First-principles data

Formula; Space group; Functional; Result; lab value
Nb2O6Pb; C2/m, #12; PBEsol; ε(0) 28.6; Nb2O6Pb (tungsten bronze): static permittivity 225 (ceramic, 298 K)
As2Ba2Sr; P-3m1, #164; PBEsol; Debye temperature from elastic constants 169.8 K; -